DFT results

crystal, symmetry, system, method, result
Cu₄Cl₃Br, No. 156, uniaxially strained by +2.4% along [11̄00], GFN1-xTB (tight binding), "elastic strain energy 1.406 meV/atom; σ (uniaxial, tension positive) 0.882 GPa"
Si₂GeO₆, No. 21, (100) in-plane biaxial strain of -1.2%, SevenNet-l3i5 (machine-learned potential), elastic strain energy 2.207 meV/atom; ⟨σ_∥⟩ (tension positive) -1.980 GPa
fluorite-type CoSi₂, No. 225, uniaxially strained by +3% along [111], GFN1-xTB (tight binding), "elastic strain energy 5.006 meV/atom; σ (uniaxial, tension positive) 3.663 GPa"
Nb₂WMoS₈, No. 8, uniaxially strained by -4.5% along [001], DFT-LDA, "elastic strain energy 23.74 meV/atom; σ (uniaxial, tension positive) -9.814 GPa"
Cd₃MgZn₂O₆, No. 157, uniaxially strained by +0.5% along [112̄0], r2SCAN+D3(BJ)-ATM, "elastic strain energy 0.086 meV/atom; σ (uniaxial, tension positive) 0.392 GPa"
w-BN, -, (0001) in-plane biaxial strain of +3%, r²SCAN, elastic strain energy 33.86 meV/atom; ⟨σ_∥⟩ (tension positive) 28.71 GPa
In3ScO6, R3, "-3% biaxial strain in the (0001) plane, other dimensions held", PET-MAD-S 1.6 (machine-learned potential), elastic strain energy 34.64 meV/atom; ⟨σ_∥⟩ (tension positive) -15.82 GPa
SnGe₂SeTe₂, No. 156, (0001) in-plane biaxial strain of +1.5%, GGA-PBEsol, elastic strain energy 3.319 meV/atom; ⟨σ_∥⟩ (tension positive) 1.362 GPa